Computed values

Task: estimate the harmonic transition-state theory on RPBE//rev-vdW-DF2 result for SiHN(CH3)2* dissociation to SiN(CH3)2* + H* on Ni-terminated δ-Ni2Si(100) (cell axes ordered b < a < c).
Answer: log10 of the forward rate constant in s⁻¹ (200 °C) 11.4, log10 of the forward rate constant in s⁻¹ (300 °C) 11.8, log10 of the forward rate constant in s⁻¹ (400 °C) 12.1 and log10 of the backward rate constant in s⁻¹ (300 °C, per site at unit coverages) 12.7

Q: What does DD-PBE0 give for an interstitial O2 molecule in amorphous In-Ga-Zn oxide (In:Ga:Zn = 2:1:2) (remark: a learned potential made the glass; not checked against measurements, and a related check on crystals missed)?
A: The standard deviation over sites beside voids of the effective correlation energy U is 0.17 eV.

Task: estimate the B2GP-PLYP-D3(BJ)//ωB97X-D3(BJ) result for the dissociative (e,2e) ionization of gas-phase BH(OH2) to H2O⁺ and neutral BH (remark: not checked against measurements; a structure keeps a stray imaginary mode; the neutral has a lower form).
Answer: thermochemical threshold energy at 0 K 12.78 eV

Q: What does transition-state theory on optB88-vdW//r2SCAN+rVV10 give for the reaction [C5H9O2]* + HfCp(NMe2)3 → NMe2* + [C5H9O2]Hf(C5H5)(NMe2)2* (HfCp(NMe2)3 = (cyclopentadienyl)tris(dimethylamido)hafnium) at a full inhibitor layer of pivalic acid (bound by tBuCOOH → C5H9O2* + ½ H2; 3.4 per nm²), less one molecule per cell, on Cu(111) (clean surface) (in-plane cell area 1.48 nm², pressure of the gas 10 Pa) (remark: not checked against measurements; a lower path may exist; with estimated vibrations)?
A: The log10 of the rate constant of the reaction from the adsorbed state in s⁻¹ (250 °C) is -3.8.

Task: estimate the r2SCAN+rVV10 result for InMe3 adsorbed on amorphous Al2O3 with 7.2 OH per nm² (coverage 0.90 per nm², intact) (remark: one small patch, and a learned potential made the glass; the surface is metastable, as it has a lower form; at best metastable, as a reacted form is lower in r2SCAN+rVV10; a bond of the surface opens).
Answer: net Bader charge on the adsorbate -0.04 e and vacuum level shift on adsorption 0.40 eV

Task: estimate the r²SCAN result for a Ga atom (neighbours O at 1.81, 1.81 and 1.90 Å; H at 1.59 Å; nearest metal Zn at 3.11 Å; 1.59 Å from the defect) at an O vacancy holding one H (charge +1; as H on metal; the missing O was bonded to 3 Ga; nearest metals Ga at 1.8 Å, Ga at 2.0 Å, Ga at 2.1 Å, Ga at 2.8 Å and Ga at 3.4 Å) in a-In–Ga–Zn–O with cation ratio In:Ga:Zn = 1:4:1 (remark: such values missed their lab check; a learned potential made the glass).
Answer: quadrupole coupling C_Q of ⁷¹Ga 19.7 MHz and field-gradient asymmetry η 0.31

Q: What does ωB97M-V//ωB97X-D3(BJ) give for the gas-phase dissociation GeMe⁻ → Ge⁻ + CH3 (remark: not checked against measurements)?
A: The dissociation energy at 0 K is 2.16 eV.

Q: What does ωB97M-V/SMD//B3LYP-D4 with 12 explicit outer waters plus a DLPNO-CCSD(T) correction found without them give for the aqueous acid–base equilibrium [NbO(H3SiO4)(OH)2(H2O)2] ⇌ H⁺ + [NbO(H3SiO4)(OH)3(H2O)]⁻ (ligand, in any protonation state: silicate) (remark: the same calculation in ωB97M-V/SMD missed its lab check; the method's mean absolute error on like measurements is 1.9 log units)?
A: The pKa at 25 °C is 7.8.

Task: estimate the r2SCAN on r2SCAN+rVV10 geometries result for an N atom (in C6H18N3Si; bonded to 2 C and Si) of reacted SiH(NMe2)3 (split into C6H18N3Si (on Rh) and H (on Rh)) on bare Rh(111) (coverage 1.01 per nm²) (remark: other products may be lower; the hole is probably overscreened in this small cell).
Answer: Bader charge of N (with the core hole, counting its charge) -1.32 e and adsorbate's gain of Bader electrons with the core hole (which overstates the charge transfer) 0.71

Q: What does DD-PBE0 + transition-state theory with r2SCAN prefactors give for an O vacancy in amorphous InGaZnO4 of low density (4.75 g/cm³) (mean over sites) (remark: a learned potential made the glass; not checked against measurements)?
A: The log10 of the lowest-barrier hop's rate per second (charge +2, the vacancy moves, at 100 °C) is 3.1, the log10 of the lowest-barrier hop's rate per second (charge +2, the vacancy moves, at 250 °C) is 6.0 and the log10 of the lowest-barrier hop's rate per second (charge +2, the vacancy moves, at 400 °C) is 7.5.

Q: What does r2SCAN+rVV10 give for an inhibitor layer of acetic acid (bound by AcOH → C2H3O2* + ½ H2) on Pt(111) (clean surface) (1.67 nm² supercell) (remark: this method missed its lab check on layers' densities and losses)?
A: The saturation coverage (until sites run out or further molecules gain over 0.5 eV less than the first) is 7.2 molecules per nm².

Task: estimate the HSE result for monoclinic (P21/c) HfO2 with N on 3.12% of the anion sites and compensating vacancies on 1.56% of the O sites (stress-free, Hf32O61N2 cell) (remark: not checked against measurements).
Answer: shortest edge of the pseudocubic cell 5.134 Å, middle edge of the pseudocubic cell 5.175 Å and longest edge of the pseudocubic cell 5.302 Å

Q: What does r2SCAN+rVV10 give for benzene adsorbed on amorphous Si2N2O with 1.7 NH2, 3.4 OH and 3.4 NH per nm² (intact molecule, surface coverage 0.85 nm^-2) (remark: not checked against measurements; one small patch, and a learned potential made the glass; the surface is metastable, as it has a lower form)?
A: The adsorption energy (negative if bound) is -0.49 eV.

Q: What does PBEsol on HSE06 geometries give for V_O in rutile titanium(IV) oxide (charge +1, spin 1/2, about Cs symmetry, nucleus: O with 3 Ti at 1.87 to 1.99 Å, 1.99 Å from the atom with the most spin) (remark: the defect's images may have set the spin's place; its structure isn't quite that of the measured centre)?
A: The isotropic ¹⁷O hyperfine coupling a is 4.73 MHz, the axial ¹⁷O hyperfine coupling b (A∥ = a + 2b) is -2.26 MHz and the net spin on the atom (in its Voronoi cell) is 0.015 electrons.

Q: What does ωB97M-V//ωB97X-D3(BJ) give for the gas-phase dissociative ionization e⁻ + ZnMePh → ZnPh⁺ + CH3 + 2 e⁻ (remark: not checked against measurements)?
A: The thermochemical threshold energy at 0 K is 10.28 eV.

Task: estimate the r2SCAN+rVV10 result for wurtzite AlN with 4.17% B and 4.17% Gd on the cation sublattice (cell and ions relaxed to zero stress, single Al44B2Gd2N48 SQS cell) (remark: this method missed its lab check).
Answer: electromechanical coupling kt² 6.6 %

Q: What does r2SCAN-D4//ωB97X-D3(BJ) give for the addition reaction MoO2F2 + HCHO → Mo(HCOO)(OH)F2 in the gas phase (remark: not checked against measurements)?
A: The transition-state enthalpy at 298 K (relative to the separated reactants, singlet path, step 2 of 2) is 151.2 kJ/mol.

Q: What does optB88-vdW//rev-vdW-DF2 give for Al(Me-amd) adsorbed on Al-terminated RuAl(100) (Me-amd: N,N'-dimethylacetamidinate) (remark: the same calculation in rev-vdW-DF2 missed its lab check)?
A: The formation energy (against Al(s), CH4(g), NH3(g) and H2(g)) is 2.65 eV.

Q: What does RPBE//rev-vdW-DF2 give for the decomposition of surface-bound CH3CC to surface-bound CH2CC and hydrogen adatom on Mo(111) (remark: not checked against measurements)?
A: The reaction energy (each species adsorbed separately) is -0.35 eV.

Task: estimate the ωB97M-V//ωB97X-D3(BJ) result for the gas-phase dissociative ionization e⁻ + AlCl3(CO) → AlCl2(CO)⁺ + Cl + 2 e⁻ (remark: not checked against measurements).
Answer: thermochemical threshold energy at 0 K 12.09 eV

Task: estimate the transition-state theory on r2SCAN+rVV10 result for the reaction O-H* + Ru(EtCp)2 → O-Ru(EtCp)* + EtCpH (Ru(EtCp)2 = bis(ethylcyclopentadienyl)ruthenium) at a full inhibitor layer of (dimethylamino)trimethylsilane (bound by SiMe3(NMe2) + H* → SiC3H9* + C2H7N; 2.8 per nm²), less one molecule per cell, on amorphous SiO2 surface with an OH density of 4.1 nm⁻² (in-plane cell area 1.45 nm², pressure of the gas 10 Pa) (remark: not checked against measurements; one patch of a glass that a learned potential made; the slab has a lower form; with estimated vibrations).
Answer: log10 of the net rate per site in s⁻¹, ignoring competing reactions (150 °C) -24.4, log10 of the net rate per site in s⁻¹, ignoring competing reactions (250 °C) -20.3 and log10 of the net rate per site in s⁻¹, ignoring competing reactions (350 °C) -17.6

Q: What does ωB97X-D3(BJ) give for gaseous RuCpEt(CO)⁺ (doublet, cation of: carbonyl(cyclopentadienyl)(ethyl)ruthenium)?
A: The Hirshfeld charge on the Ru atom is 0.46 e, the Hirshfeld charge on the cyclopentadienyl ligand is 0.30 e, the Hirshfeld charge on the ethyl ligand is 0.16 e, the Hirshfeld charge on the carbonyl ligand is 0.08 e, the Hirshfeld spin population on the Ru atom is 0.71 and the Hirshfeld spin population on the cyclopentadienyl ligand is 0.14.

Task: estimate the scalar-relativistic r2SCAN result for an isolated system of one neutral yttrium atom and one neutral palladium atom (lowest-energy electronic solution found).
Answer: energy of the next electron configuration found above the lowest (1.3 Å apart) 0.13 eV, energy of the next electron configuration found above the lowest (1.4 Å apart) 0.04 eV, energy of the next electron configuration found above the lowest (1.5 Å apart) 0.20 eV, energy of the next electron configuration found above the lowest (1.6 Å apart) 0.36 eV, energy of the next electron configuration found above the lowest (1.8 Å apart) 0.61 eV and energy of the next electron configuration found above the lowest (2 Å apart) 0.54 eV

Task: estimate the LAK ΔSCF on r2SCAN geometries result for an O atom (of a hydroxyl; neighbours In at 2.17 Å (which has 6 O), In at 2.21 Å (6 O), In at 2.34 Å (6 O); H at 1.007 Å; 1.01 Å from the defect) at interstitial H (charge -1; as a hydroxyl; nearest metals In at 2.4 Å, In at 2.6 Å, In at 2.7 Å, In at 2.8 Å and Ga at 3.1 Å) in amorphous ternary oxide containing indium and gallium in a mole ratio of 2 to 1 (remark: a learned potential made the glass; metals trap two of the electrons, and in HSE06 such forms are almost never as stable as charge +1; without the cell's charged background, about 0.2 eV higher per unit of positive charge).
Answer: core-level O 1s binding-energy shift (relative to its element's mean in the defect-free film) 1.43 eV

Task: estimate the TASK on r2SCAN geometries result for heavily doped InP (F-43m) with 3.12% substitution of In by Mg ([Mg] = 6.1×10²⁰ cm⁻³) (ordered neutral dopants, r2SCAN+rVV10 lattice parameters of the pristine host, spin-orbit coupling neglected) (remark: the same calculation in HSE06 missed its lab check).
Answer: theoretical change in the band gap (undoped host with as many holes in jellium) 0.015 eV, rise of the absorption edge (undoped host with as many holes in jellium) 0.343 eV, optical effective mass (undoped host with as many holes in jellium) 0.500 m_e and unscreened plasma energy (undoped host with as many holes in jellium) 1.30 eV

Q: What does DFT-LDA give for monoclinic (P21/c) ZrO2 with Y on 12.5% of the cation sites and compensating vacancies on 3.12% of the O sites, with the dopants clustered on neighbouring sites (unstrained Zr28Y4O62 supercell) (remark: not checked against measurements; the polar phase is strongly distorted)?
A: The energy relative to the polar Pca21 phase is -15.7 meV per formula unit.

Q: What does ωB97M-V//ωB97X-D3(BJ) give for the loss of CO from TiF4(CO) to give TiF4 in the gas phase (remark: not checked against measurements)?
A: The bond dissociation energy at 0 K is 0.12 eV.

Task: estimate the rev-vdW-DF2 with HSE06 band edges result for Hf_Ga in 3C-gallium monophosphide (μi = μi(pure element) for every species) (remark: not checked against measurements).
Answer: formation energy with Fermi level in mid gap 0.86 eV and most stable charge with Fermi level in mid gap 1 e

Task: estimate the r2SCAN ΔSCF result for an Al atom (bonded to 6 O at 1.86 to 2.12 Å; 3.4 Å into the amorphous Al2O3 from the electrode's outer plane) in a stack of amorphous Al2O3 between Pt(111) electrodes (remark: atoms' shifts narrowly missed their lab check; one small model of the interface; the shift's zero is unsure by a few tenths of an eV; the frozen core made Al's shifts 12% off in test molecules).
Answer: core-level Al 2p binding-energy shift (relative to the mean line 3 to 5.5 Å from the metal in the amorphous Al2O3) 0.34 eV

Q: What does LAK ΔSCF on r2SCAN geometries give for a Zn atom (neighbours O at 1.88, 1.93, 2.01 and 2.03 Å; nearest metal Zn at 3.03 Å; 2.42 Å from the defect) at interstitial H (charge +1; as a hydroxyl; nearest metals Ga at 2.4 Å, Zn at 2.4 Å, Zn at 2.6 Å, Ga at 3.2 Å and Zn at 3.4 Å) in a-In–Ga–Zn–O with cation ratio In:Ga:Zn = 1:3:6 (remark: not checked against measurements; a learned potential made the glass; without the cell's charged background, about 0.2 eV higher per unit of positive charge)?
A: The core-level Zn 2p binding-energy shift (relative to its element's mean in the defect-free film) is 0.14 eV.

Q: What does GGA-PBEsol give for polar orthorhombic (Pca21) Hf0.5Zr0.5O2 with Y on 6.25% of the cation sites and compensating vacancies on 1.56% of the O sites (clamped to the polar phase's (001) plane at -2% biaxial strain, in its own lowest orientation, one quasi-random Hf15Zr15Y2O63 cell) (remark: not checked against measurements)?
A: The energy relative to the polar Pca21 film is -23.4 meV per formula unit.

Q: What does PBEsol at r2SCAN's lattice give for the H_i–C_O complex in monoclinic zirconium(IV) oxide (P21/c, #14) (q = -1, 4-coordinate O site, point group C1) (remark: the structure may be metastable in r2SCAN)?
A: The bond length C-H (at the defect) is 1.119 Å.